First-principles data

Compound & Space group & System & Method & Shear modulus [GPa] & Young's modulus [GPa] \\
\hline
VOBr & Pmmn & - & r2SCAN+rVV10 & 27 & 68 \\
RbKBa5MgFe4W2O19 & P63mc & - & r2SCAN meta-GGA & 41 & 110 \\
rock-salt lanthanum monoxide & - & no spin & r2SCAN meta-GGA & 65.9 & 170 \\
gadolinium zirconium oxide Gd2ZrO5 & Cmcm & - & r2SCAN meta-GGA & 44 & 120 \\
Mn4O5(OH)3 & Cm & - & r2SCAN+U & 81 & 202 \\
Fe2NiGa intermetallic & P4/nmm & - & r2SCAN meta-GGA & 67 & 178 \\
calcium platinum telluride CaPtTe & F-43m & - & r2SCAN+rVV10 & 33 & 86 \\
kotoite-type trimagnesium diborate & - & - & r2SCAN meta-GGA & 86 & 213 \\